DFT results

Zn₆AuAg₂Hf₃ (space group Immm) / WC (remark: doubtful: it includes the strain energy of another functional's geometry) / mixing energy relative to HfAgZn₂ and HfAuZn₂ in the Fm3̄m structure -0.347 meV/atom